DFT results

PET-MAD-S 1.6 (machine-learned potential) gives B2AsN in R3m a volume of 9.7 Å³/atom.